Computed values

Formula & Symmetry & Case & Functional & Remark & Result \\
\hline
initially bare W(110), after adsorbing 21.2 F per nm² & - & reaction 1/2 F2(g) → F(surface), 0.85 nm² cell & rev-vdW-DF2//r²SCAN+rVV10 & r2SCAN+rVV10 missed its lab check; a rebuilt layer, which a real surface needn't reach & average reaction energy from zero to this coverage -3.63 eV; avg. reaction energy, initial coverage 14.2 nm⁻², final coverage as stated -3.19 eV \\
Rh(111)/Pca2_1-HfO$_2$(111)/Rh(111) junction in short circuit & - & monodomain ferroelectric 6 cation layers thick, fcc Rh strained to be commensurate with it, sharp interfaces, zero of polarization at cubic fluorite & PBEsol on r²SCAN+rVV10 geometries & the same calculation in HSE06 missed its lab check & electron Schottky barrier height with polarization pointing away from the interface 2.05 eV; φ$_{Bn}$ at the interface where P points from the film into the electrode 2.16 eV; p-type Schottky barrier with polarisation pointing away from the interface 2.31 eV; p-type SBH (polarization into the interface) 2.20 eV \\
Mg/V co-doped zinc-blende AlN (33.3% Mg and 16.7% V, as fractions of cation sites) & - & zero pressure, one Al$_{24}$Mg$_{16}$V$_8$N$_{48}$ SQS & r²SCAN & not checked against measurements & a-axis lattice parameter 4.493 Å \\
aluminum nitride & - & v$_{\mathrm{Al}}$-Y$_{\mathrm{Al}}$ complex, N↑ − N↓ equivalent to 1 μB at q = -2 and 0 μB at q = -3, higher-lying local minimum at q = -2 & HSE & the carrier changes its orbital on the way; such barriers missed their lab check, and real ones can be far lower & electron capture barrier E$_b$ (classical, CCD, initial charge state q = -2) 1.44 eV; Marcus activation energy for electron capture by the defect in charge state -2 1.47 eV; Marcus barrier for valence-band hole capture by the -3 charge state 1.06 eV \\
RuCl2(CO)* on N-precovered Ru(0001), 5.9 N nm⁻² & - & slab cell with a surface area of 1.02 nm² & rev-vdW-DF2 & the layer rearranges into a higher form than its reference, and a lower one may exist & total net Bader charge summed over the adsorbate atoms -0.28 e; Δφ on adsorption -0.11 eV; largest harmonic frequency of the adsorbed species 1979 cm⁻¹ \\
a-InGaZnO$_4$ (cooled at 3 K/ps) with interstitial H & - & independent structural model 8 with 168 atoms & r²SCAN & a learned potential made the glass; the activation energy is too high, to judge by measurements & activation energy for long-range migration out of the deepest trap site, charge +1 1.30 eV \\
NO adsorbed on Rh(111) & - & surface cell area 1.01 nm² & rev-vdW-DF2 & - & average adsorption energy per adsorbate at a coverage of 12.9 nm⁻² (negative if bound) -2.25 eV; average adsorption energy per adsorbate at a coverage of 15.9 nm⁻² (negative if bound) -1.89 eV \\
cobalt monosilicide & P2$_1$3, No. 198 & free-standing 1.1 nm thick (100) film, 20 atomic layers, both surfaces ending in Co/Si, truncated 0.87 Å above the next Co/Si layer, ordered top-side O adsorbate layer, 5.2 × 10¹⁴ atoms/cm² & r²SCAN & magnetic here, unlike the bulk, perhaps spuriously & adsorbate height h_O measured from the film's topmost atom 1.01 Å; minimum distance between adsorbed O and its nearest Si neighbor 1.72 Å; minimum distance between adsorbed O and its nearest Co neighbor 1.97 Å \\
gaseous Ta(CF3)F4 & - & name: tetrafluoro(trifluoromethyl)tantalum & ωB97M-V without VV10//ωB97X-D3(BJ) & not checked against measurements & average static electronic dipole polarizability 8.33 Å3 \\
potassium–lead neutral-atom pair in isolation & - & lowest-lying state found, measured from the free-atom dissociation limit & scalar-relativistic Hartree-Fock & not checked against measurements & pair potential V(r) at r = 0.7 Å 743.0 eV; pair potential V(r) at r = 0.8 Å 455.8 eV; pair potential V(r) at r = 0.9 Å 292.2 eV \\
hydroxylated anatase TiO2(001), with 4.7 terminal OH per nm² & - & S atom (bonded to H and C, and to Ti of the surface) of intact adsorbed EtSH, coverage 0.78 per nm² & PBEsol ΔSCF on r²SCAN+rVV10 geometries & not checked against measurements; the real surface's full reconstruction is left out & S 2p3/2 core-level shift relative to S bonded to H and C in gas-phase ethanethiol -0.29 eV \\
gaseous HfCl3(OMe2) & - & name: trichloro(dimethyl ether)hafnium & ωB97M-V//ωB97X-D3(BJ) & not checked against measurements & EA_adiab 0.79 eV \\
iron–silver neutral-atom pair in isolation & - & most stable electronic state found within the spin-unrestricted approach & scalar-relativistic r²SCAN & - & ⟨S²⟩ at 0.3 Å 1.07; ⟨S²⟩ at 0.35 Å 0.76; ⟨S²⟩ at 0.4 Å 0.76; ⟨S²⟩ at 0.45 Å 0.77; ⟨S²⟩ at 0.5 Å 3.76; ⟨S²⟩ at 0.6 Å 3.76 \\
B absorbed interstitially just under the Si-terminated CoSi$_2$(111) surface & - & 2.0 × 10¹⁴ B atoms/cm², most stable position down to a depth of 2.58 Å & rev-vdW-DF2 & metastable, as a structure with a displaced host atom lies over 1 eV lower & frequency ν of the softest of the three localized B modes with the host held fixed 380 cm⁻¹; wavenumber ν̃ of the second highest of three localised boron vibrations in a static lattice 518 cm⁻¹; highest of the three vibrational frequencies of B (host atoms fixed) 654 cm⁻¹ \\
gas-phase dissociative ionization e⁻ + AsHMe → AsMe⁺ + H + 2 e⁻ & - & - & CCSD(T)//ωB97X-D3(BJ) & not checked against measurements & minimum energy thermochemically required for the reaction at 0 K 11.48 eV \\
amorphous oxide with a metal composition of In:Ga:Zn = 4:1:1 & - & O atom (bonded to 3 In and 1 Zn; 2.91 Å from the defect) at an O vacancy holding one H (charge +1; as H on metal; the missing O was bonded to 2 In and 1 Ga; nearest metals In at 2.0 Å, In at 2.2 Å, Ga at 2.9 Å, In at 3.3 Å and In at 3.9 Å) & LAK on r²SCAN geometries & such values missed their lab check; a learned potential made the glass; includes a lasting rearrangement of the glass & electric quadrupole coupling constant C_Q of the O-17 nucleus 2.69 MHz \\
SiH$_3$ adsorbed on the Cp-precovered, Ni/Si-terminated NiSi(111) surface (1.9 Cp/nm²) & - & surface cell area 1.54 nm² & RPBE//rev-vdW-DF2 & the same calculation in rev-vdW-DF2 missed its lab check on clean surfaces & energy of formation from SiH$_4$(g) and H$_2$(g) -0.55 eV \\
β-silicon nitride & - & C$_{\mathrm{i}}$, charge -2, on the N site with 3 Si at 1.73 to 1.74 Å, atom: N with 1 C at 1.50 Å and 3 Si at 1.76 to 2.05 Å, part of the defect & r²SCAN ΔSCF & such values missed their lab check & N 1s core-level binding energy shift relative to the average over N sites in the perfect crystal -2.34 eV; initial-state contribution to the N 1s core-level shift relative to the average over N sites in the perfect crystal -2.00 eV; final-state term of the N 1s CLS (referenced to the mean of all N sites in the defect-free bulk) -0.34 eV \\
Ru$_5$Si$_3$ & Pbam, No. 55 & - & RPBE//rev-vdW-DF2 & - & formation enthalpy at 298 K including harmonic vibrational contributions -0.427 eV atom⁻¹ \\
surface decomposition of AlFI$_2$* to AlFI* + I* on the Al termination of Al$_3$Ti(110) & - & - & RPBE//rev-vdW-DF2 & - & transition-state energy relative to the adsorbed reactant 0.16 eV; apparent activation barrier, referenced to the gas-phase reactant -1.33 eV \\
Ge(100)(2×1) with two Cl atoms per dimer (one on each Ge) & - & etch step (*Ge)2(*GeCl)GeCl + H2O(g) → (*Ge)2(*GeCl)Ge(OH) + HCl(g) (H2O replacing Cl), 1.28 nm² surface cell & rev-vdW-DF2//r²SCAN+rVV10 & r2SCAN+rVV10 missed its lab check on barriers & ΔE‡ relative to the adsorbed reactants 0.79 eV; E$_{TS}$ (relative to separated reactants) 0.26 eV; reverse activation barrier with respect to the adsorbed final state -0.03 eV; effective barrier (largest energy rise from an earlier to a later state along the pathway, including desorption) 1.10 eV \\
the gas-phase dissociation HfCp(NH2)3 → Hf(NH2)3 + Cp & - & - & ωB97M-V//ωB97X-D3(BJ) & not checked against measurements & bond dissociation energy (BDE) at 0 K 4.40 eV \\
gaseous Nb(NtBu)Cl2 & - & name: (tert-butylimido)dichloroniobium & B2GP-PLYP-D3(BJ)//ωB97X-D3(BJ) & not checked against measurements; a ground state's spin is unsure & EA_adiab 1.48 eV; VDE (anion) 1.77 eV \\
Al in place of Hf at the 180° domain wall on (010) in polar orthorhombic (Pca21) Hf0.5Zr0.5O2 & - & with the tetragonal pattern reversed and the polar layers in register, which is locally Pbca, cations ordered in planes that alternate along c, charge -1, defect at (0, 0, 0) of the non-polar parent's cell, one defect per 53 Å² of wall & PBEsol on r²SCAN+rVV10 geometries & not checked against measurements; uncorrected for its images' field, which can attract the wall & defect binding energy at the domain wall, where positive values favor binding 0.001 eV; absolute energy difference between the two domains 0.018 eV \\
single N-for-O substitution in an amorphous oxide with cation composition In:Ga:Zn = 3:1:2 & - & oxygen site, original nearest neighbors: Ga 1.95 Å, In 2.08 Å, In 2.19 Å, In 2.27 Å & HSE & a learned potential made the glass; not checked against measurements, and a related check on crystals missed; one site in one model & E(+/-) - E$_{VBM}$ 1.67 eV \\
Ta(HBr)NBr$_4$* → TaNBr$_4$* + HBr* on TaN(10$\bar{1}$1) (ε phase, N-term.) & - & - & r²SCAN+rVV10//rev-vdW-DF2 & this method puts whole depositions too far uphill & energy of reaction with all species adsorbed separately -2.16 eV \\
dissociative electron capture by gaseous WO(OH)2 to give W(OH)2⁻ and atomic oxygen & - & - & ωB97M-V//ωB97X-D3(BJ) & not checked against measurements & minimum energy thermochemically required for the reaction at 0 K 6.99 eV \\
gaseous SnMe(OMe)2⁺ & - & cation of: dimethoxo(methyl)tin & ωB97M-V//ωB97X-D3(BJ) & - & spin degeneracy of the electronic ground state 1 \\
BaIn & Cmcm & r2SCAN structure, axes c < a < b & r²SCAN with spin–orbit coupling & - & average Fermi velocity 4.97 ×10⁵ m/s \\
electron-impact cracking of SbFCl$_2$ gas to SbFCl⁺ + Cl + 2e⁻ & - & - & ωB97M-V//ωB97X-D3(BJ) & not checked against measurements & minimum energy thermochemically required for the reaction at 0 K 11.93 eV \\
the reaction BBr3* → BBr2* + Br* on Mo(111) & - & - & harmonic transition-state theory on rev-vdW-DF2 & this method missed its lab check on barriers; a reactant or product has no intact minimum & log10 k$_f$(200 °C) in s⁻¹ 12.5; log10 k$_f$(300 °C) in s⁻¹ 12.5; log10 k$_f$(400 °C) in s⁻¹ 12.6; log10 of the probability of reaction per surface impingement from the gas at 300 °C 0.0 \\
gas-phase reaction Be(NEt2)2 → BeH(NEt2) + EtN=CHMe & - & - & transition-state theory on ωB97M-V//PBE0-D3(BJ) & not checked against measurements; the saddle lies below the separated products & log10 k$_{uni}$ (s⁻¹) in the high-pressure limit at 200 °C -5.3; log10 k$_{uni}$ (s⁻¹) in the high-pressure limit at 300 °C -2.1; log10 k$_{uni}$ (s⁻¹) in the high-pressure limit at 400 °C 0.2 \\